Simulation summary

[r2SCAN meta-GGA] non-crystalline InGaZnO4, O atom (bonded to 2 In and 1 Zn at 1.95 to 2.12 Å), defect-free, melt-quenched sample 2 (remark: such values missed their lab check; a learned potential made the glass): ¹⁷O C_Q = 4.65 MHz, asymmetry parameter of the nuclear quadrupole interaction = 0.52
[ωB97M-V//r2SCAN+rVV10] SiF2 adsorbed on amorphous SiO2 with 4.1 OH per nm², coverage 0.69 per nm², intact (remark: the same calculation in r2SCAN+rVV10 missed its lab check; one small patch, and a learned potential made the glass; the surface is metastable, as it has a lower form; at best metastable, as a reacted form is lower in r2SCAN+rVV10): adsorption energy E_ads (negative = exothermic) = -0.74 eV
[rev-vdW-DF2] reaction Ru(C6H6)(chd)* → Ru(chd)* + C6H6* on Ru(10-15), chd: 1,3-cyclohexadiene (remark: this method missed its lab check; no saddle, as the path falls straight to the products): top of the proposed energy profile, referenced to the adsorbed reactant = 0.12 eV, E_max(proposed path) − E(gas-phase reactant) = -3.96 eV
[PBEsol ΔSCF on r2SCAN+rVV10 geometries] F-terminated amorphous HfO2 (6.7 F nm⁻²), N atom (bonded to 2 C and Si, and to Hf of the surface) of intact adsorbed SiMe3(NMe2), areal coverage of 0.84 per square nanometer (remark: not checked against measurements; one small patch, and a learned potential made the glass; the surface is metastable, as it has a lower form): ΔE_B(N 1s) relative to N bound to one Si and 2 C in gaseous (CH3)3SiN(CH3)2 = 1.04 eV